Formula; Space group; Method; Formation energy [eV/atom]
Mg6Ba2SiGe2; Amm2; LAK; -0.3